{"formula": "otherwise hydrogen-terminated Si(110) surface", "case": "reaction SiH2Br2(g) → SiH2Br* + Br* (dissociative adsorption) at two bonded surface atoms (bare Si and bare Si), 1.25 nm² supercell", "xc": "HSE06-D3(BJ)//r2SCAN+rVV10 with a CCSD(T) cluster correction", "remark": "not checked against measurements", "adsorption energy prior to reaction (negative values indicate binding) [eV]": -0.52, "energy change on forming the product from the separated reactants [eV]": -2.69}